| Formula | System | Theory | Remark | Reaction energy (from the separated reactants to the separated products) [eV] |
|---|---|---|---|---|
| a-HfO2 (6.7 OH/nm²) | reaction [C4H9S]* + GaMe3 → Me* + [C4H9S]GaMe2 (GaMe3 = trimethylgallium) at a full inhibitor layer of butanethiol (bound by BuSH + OH* → C4H9S* + H2O; 3.3 per nm²), less one molecule per cell,, 1.19 nm² supercell | optB88-vdW//r²SCAN+rVV10 | not checked against measurements; one patch of a glass that a learned potential made | 1.87 |